Computed values

Compound  System  Theory  ε(0)  expt.
MgO  under biaxial strain of +2.4% in the (001) plane, other dimensions fixed  DFT-PBE  13.0  unstrained MgO (Fm-3m): static permittivity 9.6 (298 K, dc)